Compound & System & Theory & Remark & Mean bond length ⟨r⟩ of the stretching bonds [Å] \\
\hline
a-SiO$_2$ (4.1 OH/nm²) & band of the antisymmetric C-H stretch of CH3 bonded to C (2 modes per cell) at the reacting site before the step O-H* + O-Si(nPr)Cl2* → (O)2Si(nPr)Cl* + HCl (earlier: Si(nPr)Cl3 binds at O-H and loses Cl as HCl), A$_{cell}$ = 1.5 nm² & rev-vdW-DF2 & one small patch, and a learned potential made the glass & 1.102 \\